DFT results

Q: What does r2SCAN ΔSCF on r2SCAN+rVV10 geometries give for an N atom (in NO; bonded to O, and to 3 Cu of the surface) of reacted FNO (split into F (on Cu) and NO (on Cu)) on bare Cu(111) (coverage 1.14 per nm²) (remark: not checked against measurements; other products may be lower)?
A: The N 1s core-electron binding energy shift (ΔCEBE) from the N with bonded neighbours O and F in FNO vapour, once the pre-adsorption work function is added to the surface value is -8.88 eV, the initial-state part of the N 1s shift (relative to N bonded to O and F in gaseous FNO, after adding the adsorbate-free surface's work function) is -2.31 eV and the final-state (screening) part of the N 1s shift (relative to N bonded to O and F in gaseous FNO, after adding the adsorbate-free surface's work function) is -6.57 eV.

Q: What does HSE06 ΔSCF on r2SCAN+rVV10 geometries give for an N atom (bonded to 2 C and Si) of intact adsorbed SiMe2(NMe2)2 on amorphous HfO2 with 6.7 OH per nm² (coverage 0.84 per nm²) (remark: not checked against measurements; one small patch, and a learned potential made the glass)?
A: The nitrogen 1s core-level shift (CLS) vs. the N atom with 2 C and one Si as nearest neighbours in the free SiMe2(NMe2)2 molecule is -0.40 eV.

Q: What does r2SCAN ΔSCF on r2SCAN+rVV10 geometries give for an N atom (bonded to 2 H and C, and to Al of the surface) of intact adsorbed MeNH2 on bare, unpassivated (110) NiAl (surface concentration Γ = 1.08 nm⁻²) (remark: not checked against measurements)?
A: The core-level N 1s binding-energy shift (relative to N bonded to 2 H and C in gaseous MeNH2, after adding the adsorbate-free surface's work function) is 0.07 eV, the initial-state part of the N 1s shift (relative to N bonded to 2 H and C in gaseous MeNH2, after adding the adsorbate-free surface's work function) is 3.06 eV and the final-state (screening) part of the N 1s shift (relative to N bonded to 2 H and C in gaseous MeNH2, after adding the adsorbate-free surface's work function) is -2.99 eV.

Task: estimate the r2SCAN ΔSCF on r2SCAN+rVV10 geometries result for an N atom (bonded to 2 C and Sn, and to Si of the surface) of intact adsorbed Sn(NMe2)4 on p(2×2) asymmetric-dimer reconstruction of clean Si(100) (surface concentration Γ = 0.85 nm⁻²) (remark: not checked against measurements; at best metastable, as a reacted form is lower).
Answer: N 1s core-level shift relative to N bonded to 2 C and Sn in gas-phase Sn(NMe2)4 1.29 eV, initial-state N 1s CLS (ref.: N bonded to 2 C and Sn in gas-phase Sn(NMe2)4) 3.30 eV and final-state (screening) part of the N 1s shift (relative to N bonded to 2 C and Sn in gaseous Sn(NMe2)4) -2.01 eV

Q: What does HSE06 ΔSCF on r2SCAN+rVV10 geometries give for an N atom (bonded to 2 C and Al, and to Si of the surface) of intact adsorbed Al(NMe2)3 on am-SiO₂ with a surface OH concentration of 4.1 per nm² (surface concentration Γ = 0.69 nm⁻²) (remark: not checked against measurements; one small patch, and a learned potential made the glass; the surface is metastable, as it has a lower form; at best metastable, as a reacted form is lower)?
A: The shift in nitrogen 1s binding energy from that of N bonded to 2 C and Al in vapor-phase tris(dimethylamino)aluminum (TDMAA) is 0.93 eV.

Q: What does RPBE ΔSCF on r2SCAN+rVV10 geometries give for an N atom (in C9H17N2Zr; bonded to 2 C and Zr) of reacted ZrCp(NMe2)3 (split into C9H17N2Zr (on Mo and O) and C2H6N (on Mo)) on O(2×1)/Mo(110) with threefold-hollow adsorption at θ_O = 0.5 (surface concentration Γ = 0.89 nm⁻²) (remark: not checked against measurements; other products may be lower)?
A: The N 1s binding energy shift relative to N bonded to 2 C and Zr in gas-phase CpZr(NMe2)3, with the work function of the adsorbate-free surface added is 0.02 eV.

Task: estimate the r2SCAN ΔSCF on r2SCAN+rVV10 geometries result for an N atom (in C9H17N2O3Zr; bonded to 2 C and Zr, and to Zr of the surface; one of 2 alike) of the adsorbed product of the step O-Zr(C5H5)(NMe2)2* + O3 → O-Zr(NMe2)2(C5H5O3)* (earlier: ZrCp(NMe2)3 binds at O-H and loses NMe2 as HNMe2) on ZrO₂(1̄11) (monoclinic, hydroxylated, bridging OH at 4.5 nm⁻²) (surface concentration Γ = 0.75 nm⁻²) (remark: not checked against measurements; the product may have lower forms).
Answer: N 1s CLS w.r.t. N coordinated to 2 C and 1 Zr in the free CpZr(NMe2)3 molecule -0.35 eV, initial-state part of the N 1s shift (relative to N bonded to 2 C and Zr in gaseous ZrCp(NMe2)3) 0.66 eV and final-state (screening) part of the N 1s shift (relative to N bonded to 2 C and Zr in gaseous ZrCp(NMe2)3) -1.01 eV

Task: estimate the r2SCAN ΔSCF result for a native nitrogen interstitial neighboring a native nitrogen interstitial in wurtzite gallium nitride [P6₃mc] (charge 0, atom: N with 2 N at 1.24 to 1.36 Å and 1 Ga at 1.89 Å, part of the defect) (remark: such values missed their lab check).
Answer: ΔBE(N 1s) vs. defect-free bulk 3.58 eV, N 1s initial-state CLS vs. defect-free bulk 3.21 eV and final-state contribution to the N 1s core-level shift relative to the perfect crystal 0.37 eV

Q: What does HSE06 ΔSCF on r2SCAN+rVV10 geometries give for an N atom (in C11H24N3Zr; bonded to 2 C and Zr) of reacted ZrCp(NMe2)3 (turned into C11H24N3Zr (with H from the slab, on Ga and O)) on am-InGaZnO₄ with a surface OH concentration of 6.9 per nm² (surface concentration Γ = 0.86 nm⁻²) (remark: not checked against measurements; one small patch, and a learned potential made the glass; the surface is metastable, as it has a lower form; other products may be lower)?
A: The N 1s CLS w.r.t. N coordinated to 2 C and 1 Zr in the free CpZr(NMe2)3 molecule is 0.55 eV.

Task: estimate the r2SCAN ΔSCF on r2SCAN+rVV10 geometries result for an N atom (bonded to N) of intact adsorbed N2 on bare TiN(100) (coverage 0.86 per nm²) (remark: not checked against measurements).
Answer: N 1s core-level shift (CLS) in binding energy from N bonded to N in the free N₂ molecule, after addition of the adsorbate-free work function -7.59 eV, initial-state component of the N 1s binding-energy shift with respect to N bonded to one other N in the free N₂ molecule (vacuum-referenced by adding the adsorbate-free surface's work function) -0.64 eV and core-hole relaxation part of the work-function-corrected ΔE_B(N 1s) w.r.t. N bound to a neighbouring N in gas-phase N₂ (adsorbate-free surface's φ added) -6.95 eV

Task: estimate the r2SCAN ΔSCF on r2SCAN+rVV10 geometries result for an N atom (in C2H6N; bonded to 2 C, and to Al of the surface) of reacted SiMe2(NMe2)2 (split into C4H12NSi (on Al and O) and C2H6N (on Al)) on clean α-Al₂O₃(0001) surface (surface concentration Γ = 0.73 nm⁻²) (remark: not checked against measurements; other products may be lower).
Answer: nitrogen 1s core-level shift (CLS) vs. the N atom with 2 C and one Si as nearest neighbours in the free SiMe2(NMe2)2 molecule -1.65 eV, initial-state N 1s binding-energy shift vs. N bound to 2 C and Si in gas-phase bis(dimethylamino)dimethylsilane -0.80 eV and N 1s core-level shift due to final-state relaxation (reference: nitrogen attached to 2 C and one Si in an isolated SiMe2(NMe2)2 molecule) -0.85 eV

Q: What does r2SCAN ΔSCF give for an interstitial nitrogen atom in diamond (carbon) (charge +1, atom: N with 3 C at 1.26 to 1.40 Å, part of the defect) (remark: such values missed their lab check; less sure, as charge may have moved towards the hole)?
A: The N 1s XPS chemical shift vs. N on the C site (q = +1) is -3.44 eV and the final-state component of the N 1s CLS (vs. N_C with q = +1) is 0.80 eV.

Task: estimate the RPBE ΔSCF on r2SCAN+rVV10 geometries result for an N atom (in C2H6N; bonded to 2 C, and to 2 Co of the surface) of the adsorbed product of the step SiMe3* → SiMe2* + Me* (earlier: SiMe3(NMe2) dissociates at its bond to NMe2) on bare Co(0001) (coverage 1.19 per nm²) (remark: not checked against measurements; the product may have lower forms).
Answer: N 1s core-electron binding energy shift (ΔCEBE) from N with 2 C and one Si as bonded neighbours in an isolated DMATMS molecule, adsorbate-free work function added -0.89 eV

Q: What does HSE06 ΔSCF give for an N atom (bonded to 4 Si at 1.74 to 2.02 Å; 2.4 Å from the defect's centre; 6.1 Å into the amorphous Si3N4 from the interface) at an N vacancy (charge -3; 4.6 Å into the amorphous Si3N4 from the interface) in a stack of SiO₂/Si₃N₄ stack (remark: atoms' shifts narrowly missed their lab check; one small model of the interface; atoms move off their sites)?
A: The N 1s core-level shift relative to the same atom in the defect-free structure is -0.95 eV.

Task: estimate the HSE06 ΔSCF on r2SCAN geometries result for P on Si's site next to a vacancy of Si in β-Si3N4 [P63/m] (charge -3, atom: N with 1 P at 1.50 Å and 1 Si at 1.64 Å, 1.5 Å from the defect) (remark: such values missed their lab check).
Answer: N 1s core-level shift relative to the same site in the perfect crystal -2.68 eV and N 1s core-level binding energy shift relative to the average over N sites in the perfect crystal -2.99 eV

Q: What does RPBE ΔSCF on r2SCAN+rVV10 geometries give for an N atom (in C4H10N; bonded to 2 C, and to Si and Ti of the surface) of reacted Ta(NtBu)(NEt2)3 (split into C12H29N3Ta (on Si and Ti) and C4H10N (on Si and Ti)) on clean (001)-oriented C54 TiSi₂ surface (surface concentration Γ = 0.64 nm⁻²) (remark: not checked against measurements; the thin slab distorts; the surface is metastable, as it has a lower form; other products may be lower)?
A: The core-level N 1s binding-energy shift (relative to N bonded to 2 C and Ta in gaseous Ta(NtBu)(NEt2)3, after adding the adsorbate-free surface's work function) is -0.55 eV.